Simulation summary

According to DFT (PBE), orthorhombic TiTaN (Cmmm) (+1.8% shear strain between [100] and [001]) has a calculated band gap of 0.00 eV.

According to vdW-DF-cx, orthorhombic CoCu₂Al (Cmmm) has a density of states within about 0.2 eV of the Fermi level of 0.676 states/eV per atom, a mean Fermi velocity of 2.961 10⁵ m/s, a spin polarisation near the Fermi level of -47.30 % and a largest spin moment on one atom of 1.369 μB.

At the PBEsol+SOC level, orthorhombic ordered Cd₀.₇₅Mg₀.₂₅S₀.₅Se₀.₅ (Cmm2) shows a calculated band gap of 1.09 eV.

According to GW (G0W0 from PBE), rhombohedral Li₂SbNbO₆ (R-3) has a calculated band gap of 4.43 eV.